DFT results

Cu2OSe [P-4m2] | DFT-PBE | average DOS within approximately ±0.4 eV of the Fermi level 0.419 states/eV per atom